Calculated properties

[HSE06 ΔSCF on r2SCAN geometries] reduced-density amorphous InGaZnO4 (ρ = 5.24 g cm⁻³), metal atom (of those within 4 Å) whose 1s level changes most at interstitial H (charge +1) (remark: not checked against measurements; a learned potential made the glass; some sites include a lasting rearrangement of the glass): dispersion (1 s.d.) of indium 3d core-level shifts among the 6 such sites occupied by indium = 0.29 eV, dispersion (1 s.d.) of zinc 2p core-level shifts among the 14 such sites occupied by zinc = 0.31 eV